Calculated properties

Ni3 Ru1 Si2 (P4mm, No. 99) was studied in r²SCAN, where its computed band gap Eg equals 0.00 eV.
Ta2MoCN2 (Ama2) was studied in r²SCAN-L, where its computed band gap Eg equals 0.00 eV.
Within HSE06, La1 N2 Ta1 Te1 (P4mm, No. 99) is found to have a computed band gap Eg of 0.55 eV.
Al1 B1 Ga4 Ir4 (C2/m, No. 12) was studied in HSE06, where its computed band gap Eg equals 0.00 eV.